Simulation summary

iridium (Fm-3m), isolated [110] nanowire with a diameter of 0.82 nm, made, periodic cell containing 10 atoms / DFT-r2SCAN (remark: magnetic here, unlike the bulk, perhaps spuriously; functionals differ widely on its moments) / maximum atomic magnetic moment 0.57 Bohr magnetons / lowest signed atom-resolved magnetic moment (positive along the largest moment) 0.06 Bohr magnetons / summed site magnetic moments Σm_i per 10-atom cell 2.82 Bohr magnetons
tungsten carbide (P-6m2), substrate-free layer, 0.51 nm thick, parallel to the (10-10) plane, asymmetric slab of 4 atomic layers, C-terminated top surface / DFT-r2SCAN (remark: magnetic here, unlike the bulk, perhaps spuriously; functionals differ widely on its moments) / maximum atomic magnetic moment 0.21 Bohr magnetons / lowest signed atom-resolved magnetic moment (positive along the largest moment) -0.06 Bohr magnetons / summed site magnetic moments Σm_i per 4-atom cell 0.17 Bohr magnetons
ruthenium aluminide (Pm-3m), isolated [110] nanowire with a diameter of 0.57 nm, made, 8 atoms/cell, cell formula Al4Ru4 / DFT-r2SCAN (remark: magnetic here, unlike the bulk, perhaps spuriously; functionals differ widely on its moments; its moments gain little, and may vanish with more k-points) / maximum atomic magnetic moment 0.45 Bohr magnetons / lowest signed atom-resolved magnetic moment (positive along the largest moment) -0.02 Bohr magnetons / summed site magnetic moments Σm_i per 8-atom cell 1.08 Bohr magnetons
Co (P63/mmc), free-standing 0.43 nm thick (10-10) film, 4 atomic layers, both faces Co-terminated and cut 0.71 Å above the next layer / RPBE on rescaled PBEsol geometries / maximum atomic magnetic moment 1.85 Bohr magnetons / lowest signed atom-resolved magnetic moment (positive along the largest moment) 1.74 Bohr magnetons / summed site magnetic moments Σm_i per 4-atom cell 7.18 Bohr magnetons
tantalum nitride (P-6m2), substrate-free layer, 1.3 nm thick, parallel to the (0001) plane, 9-atomic-layer slab with two Ta-terminated surfaces / DFT-r2SCAN (remark: magnetic here, unlike the bulk, perhaps spuriously; functionals differ widely on its moments; another spin state competes) / maximum atomic magnetic moment 0.21 Bohr magnetons / lowest signed atom-resolved magnetic moment (positive along the largest moment) 0.00 Bohr magnetons / summed site magnetic moments Σm_i per 9-atom cell 0.44 Bohr magnetons
osmium (P6_3/mmc), isolated [2-1-10] nanowire with a diameter of 0.96 nm, made, periodic cell containing 14 atoms / DFT-r2SCAN (remark: magnetic here, unlike the bulk, perhaps spuriously; functionals differ widely on its moments; another spin state competes) / maximum atomic magnetic moment 0.21 Bohr magnetons / lowest signed atom-resolved magnetic moment (positive along the largest moment) 0.00 Bohr magnetons / summed site magnetic moments Σm_i per 14-atom cell 0.68 Bohr magnetons
cobalt monosilicide (P2_13), substrate-free layer, 0.66 nm thick, parallel to the (100) plane, 12-atomic-layer slab, both surfaces Co/Si-terminated and cut 0.87 Å above the next Co/Si layer, ordered F adlayer on the top surface at 5.2 atoms/nm² / DFT-r2SCAN (remark: magnetic here, unlike the bulk, perhaps spuriously; functionals differ widely on its moments) / maximum atomic magnetic moment 0.85 Bohr magnetons / lowest signed atom-resolved magnetic moment (positive along the largest moment) -0.69 Bohr magnetons / summed site magnetic moments Σm_i per 13-atom cell 1.65 Bohr magnetons
niobium arsenide (I4_1md), substrate-free layer, 1.18 nm thick, parallel to the (001) plane, 8-atomic-layer slab, asymmetric termination, ordered H adsorption on the Nb-terminated top side at a coverage of 8.3 × 10¹⁴ atoms/cm² / DFT-r2SCAN (remark: magnetic here, unlike the bulk, perhaps spuriously; functionals differ widely on its moments) / maximum atomic magnetic moment 0.45 Bohr magnetons / lowest signed atom-resolved magnetic moment (positive along the largest moment) -0.03 Bohr magnetons / summed site magnetic moments Σm_i per 9-atom cell 0.52 Bohr magnetons
rhodium (Fm-3m), substrate-free layer, 0.76 nm thick, parallel to the (100) plane, 4 ML thick / RPBE on rescaled r2SCAN geometries (remark: functionals differ widely on its moments) / maximum atomic magnetic moment 0.33 Bohr magnetons / lowest signed atom-resolved magnetic moment (positive along the largest moment) 0.09 Bohr magnetons / summed site magnetic moments Σm_i per 4-atom cell 0.84 Bohr magnetons
cobalt aluminide (Pm-3m), isolated [111] nanowire with a diameter of 0.84 nm, made, 24 atoms/cell, cell formula Al12Co12 / RPBE on rescaled PBEsol geometries / maximum atomic magnetic moment 0.90 Bohr magnetons / lowest signed atom-resolved magnetic moment (positive along the largest moment) -0.02 Bohr magnetons / summed site magnetic moments Σm_i per 24-atom cell 7.62 Bohr magnetons
ruthenium (P6_3/mmc), substrate-free layer, 1.17 nm thick, parallel to the (10-10) plane, 10 atomic planes, both surfaces ending in Ru 0.78 Å above the adjacent plane as cut / DFT-r2SCAN (remark: magnetic here, unlike the bulk, perhaps spuriously; functionals differ widely on its moments) / maximum atomic magnetic moment 0.48 Bohr magnetons / lowest signed atom-resolved magnetic moment (positive along the largest moment) -0.02 Bohr magnetons / summed site magnetic moments Σm_i per 10-atom cell 1.08 Bohr magnetons
copper (Fm-3m), brittle cleavage along a (111) sheet of Nb solutes occupying Cu lattice sites, Nb areal density 4.52 nm⁻², i.e. 1 per 4 in-plane primitive cells, uncharged cell, interlayer spacing 2.06 Å at the cut / DFT-r2SCAN / largest site magnetic moment with the two halves pulled rigidly apart by 0.25 Å 0.56 Bohr magnetons / largest site magnetic moment with the two halves pulled rigidly apart by 0.45 Å 0.58 Bohr magnetons / largest site magnetic moment with the two halves pulled rigidly apart by 0.5 Å 0.59 Bohr magnetons / largest site magnetic moment with the two halves pulled rigidly apart by 0.65 Å 0.59 Bohr magnetons / largest site magnetic moment with the two halves pulled rigidly apart by 0.9 Å 0.58 Bohr magnetons / largest site magnetic moment with the two halves pulled rigidly apart by 1.4 Å 0.56 Bohr magnetons